Calculated properties

Formula, Case, Theory, Remark, Log10 of the uptake rate on TiN(100) over that on SiO2 (150 °C), Log10 of the uptake rate on TiN(100) over that on SiO2 (250 °C), Log10 of the uptake rate on TiN(100) over that on SiO2 (350 °C)
bare TiN(100) versus amorphous SiO2 with 4.1 OH per nm², "initial uptake of bis(tert-butylimido)bis(dimethylamido)molybdenum after the inhibitor butylphosphonic acid (100 Pa; a layer with a one-molecule gap in each cell wherever it stays), precursor at 10 Pa", transition-state theory on rev-vdW-DF2//r2SCAN+rVV10 (no better than guessing on published processes), "this method missed its lab check on sticking probabilities; first steps on ideal surfaces, not a film's selectivity; one patch of a glass that a learned potential made; the slab has a lower form; this approach missed its lab check on selectivity; uptake on SiO2 is rough; uptake on TiN(100) may be too low", -54.0, -43.6, -36.4